Simulation summary

SnAgCo₂ in Fm3̄m, No. 225
functional: GGA-PBEsol
remark: not the ground state
magnetization M: 0.5 Bohr magnetons per atom

PdPtCoMn in Pmm2, No. 25, -1.5% strain applied along the [100] axis
functional: GGA-PBE
magnetization M: 0.0 Bohr magnetons per atom

β-AuMn
functional: RPBE
magnetization M: 0.0 Bohr magnetons per atom

TiBr₃, atomically thin sheet
functional: r²SCAN
magnetization M: 0.2 Bohr magnetons per atom

AlNi₃Li₂O₆ in C2, No. 5
functional: PBE+U
magnetization M: 0.4 Bohr magnetons per atom

MnLi₂F₆ in P3̄1c, No. 163, +4.5% strain applied along the [0001] axis
functional: GGA-PBE
magnetization M: 0.3 Bohr magnetons per atom

AlCu₄Co₃ in P3m1, No. 156
functional: GGA-PBE
magnetization M: 0.6 Bohr magnetons per atom

BaCo9As3P2 in P63/mmc
functional: GGA-PBE
magnetization M: 0.0 Bohr magnetons per atom

VSnGe₂ in P4̄m2, No. 115, lattice fixed to that of SnSiGe₂
functional: LAK
magnetization M: 0.3 Bohr magnetons per atom

L12 AuNi₃
functional: LDA
magnetization M: 0.4 Bohr magnetons per atom
experimental value: Ni0.75Au0.25 (alloy, Fm-3m): saturation moment per atom = 0.32 μB (quenched solid solution, from saturation magnetisation extrapolated to 0 K)

CoRh in R3̄m, No. 166, +2% strain applied along the [11̄00] axis
functional: GGA-PBE
magnetization M: 1.1 Bohr magnetons per atom

Fe₂YLaO₆ in P4/mmm, No. 123
functional: HSE06
magnetization M: 1.0 Bohr magnetons per atom